First-principles data

PBEsol+DMFT at 600 K, paramagnetic gives orthorhombic BaFeTeO6 (C2221, #20) a maximum root-mean-square z component of the instantaneous local moment in DMFT of 4.00 μ_B, a largest screened local moment along one axis from paramagnetic DMFT of 3.9 μ_B and an Eg (DMFT, paramagnetic) of 0.9 eV.
PBEsol+DMFT at 600 K, paramagnetic predicts that hexagonal Li2Cr3NbO8 (P63mc, #186) has a maximum root-mean-square z component of the instantaneous local moment in DMFT of 3.05 μ_B, a largest screened local moment along one axis from paramagnetic DMFT of 2.9 μ_B and an Eg (DMFT, paramagnetic) of 2.4 eV.
PBEsol+DMFT at 600 K, paramagnetic predicts that monoclinic MnC2O4·2H2O has a maximum root-mean-square z component of the instantaneous local moment in DMFT of 4.88 μ_B, a largest screened local moment along one axis from paramagnetic DMFT of 4.9 μ_B and an Eg (DMFT, paramagnetic) of 2.9 eV.
PBEsol+DMFT at 600 K, paramagnetic gives orthorhombic La3FeO6 (Cmc21, #36) a maximum root-mean-square z component of the instantaneous local moment in DMFT of 4.68 μ_B, a largest screened local moment along one axis from paramagnetic DMFT of 4.6 μ_B and an Eg (DMFT, paramagnetic) of 3.9 eV.